DFT results

We ran transition-state theory on optB88-vdW//r2SCAN+rVV10 (no better than guessing on published processes) on the initial uptake of tricarbonyl(trimethylenemethane)ruthenium after the inhibitor trimethoxy(propyl)silane (100 Pa; a layer with a one-molecule gap in each cell wherever it stays) on native tungsten oxide, modeled as amorphous WO3 with 4.1 OH groups per nm², relative to amorphous SiO2 with 4.1 OH groups per nm² (precursor at 10 Pa) (remark: r2SCAN+rVV10 missed its lab check on sticking probabilities; first steps on ideal surfaces, not a film's selectivity; one patch of a glass that a learned potential made; the limits are for a further step that takes 1 s or no time; the reference surface relaxed to a lower form; the slab has a lower form; this approach missed its lab check on selectivity; uptake on oxidised W is rough) and found that its lower limit of log10 of the uptake rate on oxidised W over that on SiO2 (150 °C) is -5.7, its lower limit of log10 of the uptake rate on oxidised W over that on SiO2 (250 °C) is -2.3, its lower limit of log10 of the uptake rate on oxidised W over that on SiO2 (350 °C) is -4.0, its upper limit of log10 of the uptake rate on oxidised W over that on SiO2 (150 °C) is 0.4, its upper limit of log10 of the uptake rate on oxidised W over that on SiO2 (250 °C) is 9.2 and its upper limit of log10 of the uptake rate on oxidised W over that on SiO2 (350 °C) is 7.9.